Computed values

Compound; Space group; Method; Remark; Result
Cu2PdPt; P4/mmm, #123; N12; doubtful: the average over energy may be far from the value at the Fermi level itself, and can even change the other way; density of states N(E) averaged over approximately EF ± 0.4 eV 1.112 states/eV per atom
Co5Nb; Cmmm, #65; MACE-MPA-0 (machine-learned potential); -; V/N 12 Å³ per atom